Simulation summary

r²SCAN molecular dynamics run on α-quartz SiO2(0001) with 9.7 geminal silanols per nm², after adding 2.8 HCl per nm², one impact of a neutral 25 eV Ar atom, incident along the normal, aimed at a point 0.1 Å from the highest Si atom, on a line that passes 1.83 Å from H 1.2 Å above the top and 1.46 Å from H 0.7 Å above the top, slab at 0 K, at the moment of the greatest force on the projectile (remark: one trajectory, not a mean) finished: force on the projectile = 20.0 eV/Å, distance from the projectile to the nearest Si atom = 1.71 Å, depth of the projectile (below the host's highest atom, negative above it) = -0.40 Å
rev-vdW-DF2 run on bare Ta(110) surface, ordered monolayer of the phosphonic acid C12H24F3O3P (R-PO(OH)2 → RPO3H* + ½ H2, R = 12,12,12-trifluorododecyl), 3.26 molecules per nm², 1 per cell (remark: this kind of calculation missed its lab check; such changes were mostly too negative) finished: change in work function on coating = -1.84 eV
HSE06 on r²SCAN geometries run on non-crystalline In-Ga oxide of metal composition In:Ga = 1:2, Ga atom (bonded to 4 O at 1.82 to 1.89 Å), defect-free, quenched sample 5 (remark: such values missed their lab check; a learned potential made the glass) finished: quadrupole coupling C_Q of ⁷¹Ga = -15.9 MHz
hybrid DFT (HSE06) run on a Si dangling bond (backed by three Si) near the interface of Al2O3 on Si(001), 0.5 Å into the Si from interface 2, the lower (001) face of Si against Al2O3, total charge 0, reaction: Si• + NH3 → Si-NH2 + H (remark: one path at one site in one model; the bonds that change differ from those named; the end is hardly a minimum; the products have a lower arrangement; not checked against measurements) finished: energy of the final state relative to the neutral dangling bond alone and NH3 in the gas = 0.81 eV